With DFT-r2SCAN, we obtain for a Zn atom (bonded to 4 O at 1.87 to 2.07 Å) in amorphous In-Ga-Zn oxide (In:Ga:Zn = 3:1:2) (defect-free, quenched sample 1) (remark: such values missed their lab check; a learned potential made the glass) a QCC C_Q for Zn-67 of -29.8 MHz and an asymmetry parameter of the nuclear quadrupole interaction of 0.61. Calculations on HCl-covered Ge(100), 3.1 molecules/nm² adsorbed on the clean p(2×2) buckled-dimer reconstruction (1.28 nm² cell) with HSE06//r2SCAN+rVV10 (remark: r2SCAN+rVV10 missed its lab check on level shifts) yield an Ev of the slab relative to E_vac of -6.16 eV and a LUMO level of the slab relative to vacuum of -4.38 eV. Calculations on an In atom (bonded to 6 O; 3.06 Å from the defect) at an O vacancy holding one H (charge +1; as H on metal; the missing O was bonded to 1 In, 1 Ga and 1 Zn; nearest metals Ga at 2.0 Å, In at 2.1 Å, Zn at 2.7 Å, In at 3.1 Å and Ga at 3.4 Å) in a-InGaZnO4 obtained at a quenching rate of 270 K ps⁻¹ with DFT-r2SCAN (remark: not checked against measurements; a learned potential made the glass; without the cell's charged background, about 0.2 eV higher per unit of positive charge; with the core hole its sign may differ) yield an initial-state ΔBE(In 1s) vs. the In mean in the defect-free film of 0.07 eV and an In 1s BE shift (initial state only, same atom, defective minus pristine) of 0.06 eV. With r2SCAN on HSE06 geometries, we obtain for an interstitial H atom in ferroelectric orthorhombic HfO2 (charge 0, spin 1/2, about C1 symmetry, nucleus: Hf with 7 O at 2.08 to 2.25 Å and 1 H at 2.54 Å, 2.54 Å from the atom with the most spin) (remark: hardly checked against measurements for such a metal; this charge is never the stable one; the electron may be partly the host's own; the orbital term is left out, and may be large; the isotropic part lacks core polarization) a ¹⁷⁷Hf Fermi contact hyperfine interaction of 7.59 MHz and a dipolar ¹⁷⁷Hf hyperfine coupling constant T (A∥ = a_iso + 2T) of 8.63 MHz. With r2SCAN+rVV10, we obtain for Mo(NtBu)2(NMe2)2 adsorbed on hydroxylated monoclinic ZrO2(-111), with 4.5 bridging OH per nm² (coverage 0.56 per nm², intact) (remark: not checked against measurements; a bond of the surface opens) an electronic adsorption energy ΔE_ads, exothermic negative of -2.16 eV. With PBE0-D3(BJ)//ωB97X-D3(BJ), we obtain for the gas-phase electron-impact dissociative ionization InCl(OH2) + e⁻ → Cl⁺ + In(OH2) + 2e⁻ (remark: not checked against measurements) a thermodynamic threshold energy at 0 K of 17.56 eV. Calculations on the reaction SiCl2(g) → SiCl2* (addition to dangling bonds; the Si atom bridges the two sites) at the two atoms of one dimer (bare Si and bare Si) on otherwise chlorine-covered silicon (001)-(2×1) surface (2.36 nm² cell) with HSE06-D3(BJ)//r2SCAN+rVV10 with a ωB97M-V cluster correction (remark: not checked against measurements) yield an energy of reaction, from isolated reactants to product of -2.26 eV. Calculations on the reaction Rh(acac)(CO)2(g) + 27/2 H2O2(g) → Rh(s) + 7 CO2(g) + 17 H2O(g) (acac: acetylacetonate) with r2SCAN+rVV10//rev-vdW-DF2 (remark: this method missed its lab check, putting depositions too far uphill) yield a ΔE_rxn (electronic) of -43.71 eV, a reaction Gibbs energy at 200 °C with all gaseous species at partial pressures of 1 bar of -49.96 eV, a reaction Gibbs energy at 300 °C with all gaseous species at partial pressures of 1 bar of -51.19 eV and a reaction Gibbs energy at 400 °C with all gaseous species at partial pressures of 1 bar of -52.39 eV. Calculations on V_O + 2 H near the a-Al2O3/a-InGaZn4O7 interface (0.2 Å into the amorphous Al2O3 from interface 1) with TASK (remark: one site in one model; shallow levels aren't counted; the passivant doesn't stay bonded at the defect; a nearby site is lower; a lower state of another sort isn't counted; its depth differs with its charge) yield an energetically favored charge state with the Fermi level at the top of the valence band of amorphous InGaZn4O7 of 4 e and an equilibrium defect charge in the n-type limit, EF = EC of amorphous InGaZn4O7 of 0.00 e. With HSE06-D3(BJ)//r2SCAN+rVV10, we obtain for the reaction Li* + F* + Hacac(g) → Li vacancy + Li(acac)(g) + HF(g) at a top Li atom (originally bonded to 5 F) on LiF(100) (1.18 nm² cell) (remark: r2SCAN+rVV10 missed its lab check on which materials etch) an overall reaction energy, normalised to the number of atoms removed of 3.46 eV. With HSE06 on r2SCAN geometries, we obtain for an In atom (bonded to 5 O at 2.10 to 2.23 Å) in amorphous ternary oxide containing indium and zinc in a mole ratio of 2 to 1 (defect-free, quenched sample 2) (remark: such values missed their lab check, which had only other elements; a learned potential made the glass) a C_Q(¹¹⁵In) of 229 MHz. Calculations on the first transition state in the aqueous cleavage of the Si-O bond of Si(OSiH3)3-OH (a cluster model of SiO2) by two HF (3 further explicit waters, etchant at 1 mol/L, its parts already together, associative path; at this point: Si-F forms) with B3LYP-D4/C-PCM yield a length of the Si–O bond to the leaving group of 1.666 Å, an abs(ν_imag) of 147 cm-1, an incipient Si–F bond length of 2.156 Å and a ∠(forming bond, bond to LG) of 80 deg.